Simulation summary

wurtzite aluminium nitride (space group P63mc, #186), Pt_Al, charge -1, spin 1, about Cs symmetry, nucleus: Al with 4 N at 1.89 to 1.90 Å, 4.95 Å from the atom with the most spin
functional: PBEsol on HSE06 geometries
remark: the isotropic part lacks core polarization
isotropic ²⁷Al hyperfine coupling a: 9.93 MHz
axial ²⁷Al hyperfine coupling b (A∥ = a + 2b): 0.98 MHz